Computed values

[linear response in PBEsol] Mo2Si in I4/mcm: electron-phonon coupling constant λ = 0.65
[hybrid DFT (HSE06)] Zn2PI in I-42d: ΔEf = -0.47 eV per atom